Computed values

r²SCAN run on Ti5Rh2In4 in Pbam finished: reflectance at 450 nm = 50 %, reflectance at 550 nm = 53 %, reflectance at 633 nm = 55 %, reflectance at 650 nm = 55 %
r²SCAN run on AgCaSr in Cmcm finished: NN Ca–Ag separation = 3.10 Å, NN Sr–Ag separation = 3.34 Å
r²SCAN run on Zn₄PdSc₅ in P4/mmm finished: plasma frequency = 4.20 eV, r.m.s. Fermi speed = 4.29 ×10⁵ m/s, ρ0λ product = 12.8 ×10⁻¹⁶ Ω m², plasma frequency along the direction where it is lowest = 3.65 eV, ωp,max = 4.45 eV, resistivity–mean free path product along the best axis = 11.5 ×10⁻¹⁶ Ω m²
r²SCAN run on SrFePtO6 in P312 finished: elastic stiffness C11 = 215 GPa, elastic stiffness C12 = 115 GPa, elastic stiffness C13 = 69.1 GPa, elastic stiffness C33 = 120 GPa, elastic stiffness C44 = 41.8 GPa, elastic stiffness C15 = -17.7 GPa
r²SCAN run on PdFe₂V in P4/mmm finished: imaginary part of the interband dielectric function at 0.5 eV = 49, imaginary part of the interband dielectric function at 0.75 eV = 28, imaginary part of the interband dielectric function at 1 eV = 21, imaginary part of the interband dielectric function at 1.25 eV = 28, imaginary part of the interband dielectric function at 1.5 eV = 35, imaginary part of the interband dielectric function at 2 eV = 35
r²SCAN run on MnGe4Se5 in I4 finished: spacing between the uppermost valence band and the next one of like spin = 0.10 eV
r2SCAN+rVV10 run on ordered Rb₀.₅K₁.₅InCl₃ in C2/m finished: Rb 4p electron count per atom (filled states) = 6.0, rubidium 4p band centre (filled states only, valence band top at zero) = -9.68 eV, K 3p electron count per atom (filled states) = 6.0, potassium 3p band centre (filled states only, valence band top at zero) = -12.36 eV, In 5s electron count per atom (filled states) = 1.9, indium 5s band centre (filled states only, valence band top at zero) = -1.91 eV
r²SCAN run on ScZr2Ru4Ga in R-3m finished: λ at the reflectance dip = 650 nm, R_min at the reflectivity dip = 42 %
r²SCAN run on RuScCaO₆ in P3̄1c finished: V/N = 13 Å3/atom
r²SCAN run on PtRhLa₂Ge₄ in Amm2 finished: NN Rh–Ge separation = 2.43 Å, NN Pt–Ge separation = 2.46 Å, NN La–Ge separation = 3.26 Å
r2SCAN+rVV10 shifted to the HSE06 gap run on NpUBaS₆ in P3̄1c finished: refractive index extrapolated to infinite wavelength = 2.48, optical dielectric constant = 6.14, refractive index at 589 nm = 2.87, Δn(λ → ∞) = 0.261, birefringence Δn at 589 nm = 0.516, photon energy hν at the 1 per micron onset of direct absorption = 2.27 eV
r²SCAN run on SnRbF₅ in C2/c, 119Sn Mössbauer effect finished: Sn isomer shift relative to CaSnO₃ or SnO₂ = -0.21 mm/s, quadrupole splitting ΔEQ of Sn = -1.81 mm/s, principal component of the electric field gradient at the tin site = 21.6 ×10²¹ V/m², η of the EFG at Sn = 0.24
r²SCAN run on Ir₈Ca₃B₆ in Fmmm finished: theoretical Eg^SOC = 0.00 eV
r²SCAN run on GdHS in P6̄m2 finished: effective mass of conduction electrons within the a–b plane = 0.38 m_e, conduction-band effective mass along c = 0.68 m_e
r²SCAN run on Ta₅Si₃B in P6₃/mcm finished: elastic stiffness C11 = 447 GPa, elastic stiffness C12 = 138 GPa, elastic stiffness C13 = 136 GPa, elastic stiffness C33 = 404 GPa, elastic stiffness C44 = 140 GPa
r2SCAN shifted to the HSE06 gap run on K2Ti2S5 in C2/c finished: theoretical offset of the absorption onset above the band gap = 0.25 eV, photon energy hν at the 10 per micron onset of direct absorption = 2.57 eV, direct absorption coefficient at 589 nm = 0.00 per μm, photovoltaic efficiency limit of a 0.5 μm film from direct optical transitions = 12.4 %
HSE run on InMgScCa in F4̄3m finished: theoretical band gap = 0.0 eV
r²SCAN run on In₇Co₂La₃ in Cmmm finished: magnetization M = 0.0 μ_B/atom
r²SCAN run on Ce₃NaGeS₇ in P6₃ finished: width of the fully spin-polarized energy window below the VBM = 1.18 eV, opposite-spin conduction band edge above the CBM = 0.39 eV
r2SCAN+U+rVV10 run on CrCl₃·6H₂O in C2/c finished: shear modulus μ = 8.3 GPa, Young's modulus (Y) = 22.3 GPa, Poisson's ratio σ = 0.34, calculated density = 1.96 g/cm³, bulk modulus −V(∂P/∂V) = 21.5 GPa, universal anisotropy index A^U = 0.84 [lab value: density = 1.836 g/cm³ ([Cr(H2O)4Cl2]Cl·2H2O isomer)]
r2SCAN+rVV10 run on LaAgTe2 in P21/c finished: electron DOS effective mass = 0.43 m_e, conduction-band effective DOS at room temperature = 7.1e+18 cm⁻³, energy of the next conduction band above the lowest one = 0.77 eV, hole mass = 0.37 m_e, hole DOS mass mdh = 0.51 m_e, valence-band effective DOS at room temperature = 9.2e+18 cm⁻³
r2SCAN+rVV10 run on Bi₂Sn₃PdSr₃ in P6̄2m finished: average interband ε₂ between 800 and 2500 nm = 22
r2SCAN+U+rVV10 shifted to the HSE06 gap run on vanadium tetrafluoride (VF₄) in I4/mmm finished: refractive index extrapolated to infinite wavelength = 1.71, optical dielectric constant = 2.91, refractive index at 589 nm = 1.74, Δn(λ → ∞) = 0.302, birefringence Δn at 589 nm = 0.324, Abbe number = 34
r²SCAN run on Au₂AgY in Pmmn finished: principal component of the electric field gradient at the yttrium site = -1.29 ×10²¹ V/m², η of the EFG at Y = 0.55, principal component of the electric field gradient at the silver site = -2.87 ×10²¹ V/m², η of the EFG at Ag = 0.72
r²SCAN run on GaFe₆Ti in P4/mmm finished: Ga 4p electron count per atom (filled states) = 2.8, gallium 4p band centre (filled states only, Fermi level at zero) = -4.13 eV
r2SCAN+rVV10 run on CuBa₂LiAs₂ in P6̄m2 finished: principal component of the electric field gradient at the lithium site = 0.39 ×10²¹ V/m², η of the EFG at Li = 0.00, unsigned quadrupole coupling constant (QCC) of Li = 0.375 MHz, position of the highest-frequency peak in the lithium NQR spectrum = 0.188 MHz, principal component of the electric field gradient at the barium site = -5.57 ×10²¹ V/m², η of the EFG at Ba = 0.00
r²SCAN run on PtIrRh₆ in P4/mmm finished: plasma frequency = 7.74 eV, r.m.s. Fermi speed = 5.27 ×10⁵ m/s, ρ0λ product = 4.65 ×10⁻¹⁶ Ω m², plasma frequency along the direction where it is lowest = 7.05 eV, ωp,max = 8.06 eV, resistivity–mean free path product along the best axis = 4.32 ×10⁻¹⁶ Ω m²
r²SCAN run on In₂Ag₂Ba in C2/c finished: V/N = 28 Å3/atom
r²SCAN run on K₂CaS₂O₈ in R3̄m finished: VB1–VB2 splitting = 0.00 eV
r²SCAN run on IrRh₂Fe₂Y₂B₄ in Fmmm finished: Y 4d partial density of states at the Fermi level per eV per Y atom = 0.35, Fe 3d partial density of states at the Fermi level per eV per Fe atom = 0.85, Rh 4d partial density of states at the Fermi level per eV per Rh atom = 0.31, Ir 5d partial density of states at the Fermi level per eV per Ir atom = 0.25, B 2p partial density of states at the Fermi level per eV per B atom = 0.14
r²SCAN run on BaCa3Pt in Pm-3m finished: magnetization M = 0.1 μ_B/atom
r2SCAN+rVV10 run on C12H9BrN2 in P-1 finished: NN H–N separation = 1.05 Å, NN C–H separation = 1.08 Å, NN C–N separation = 1.31 Å, C–C nearest-neighbor distance = 1.37 Å, NN H–Br separation = 2.11 Å